Calculated properties

We ran r2SCAN+U on SrCa3Mn2O8 [P4mm] and found that its largest atomic moment is 2.49 μB, its magnetisation is 0.00 T and its lead of parallel spins over the best other order is -66 meV per magnetic atom.

We ran r2SCAN+rVV10 on Ag3SI [Pm-3m, No. 221] and found that its net magnetic moment is 0.0 μB per atom.

We ran r²SCAN on Ba3ThSnS7 [P63] and found that its formation energy is -1.9 eV per atom.

When Ta8PdSe [P4/nmm] is calculated with r2SCAN+rVV10, the volume is 18 Å³ per atom.